Simulation summary

compound & space group & functional & formation energy from the elements [eV per atom] \\
\hline
Mn2GeAs3 & Imm2 & r2SCAN & -0.17 \\